Calculated properties

When ZnAl2O4 (Fd-3m) is measured, the static permittivity is 8.5 (spinel, ceramic, microwave frequency). When gahnite (zinc aluminate) is calculated with B3LYP, the static dielectric constant is 8.9.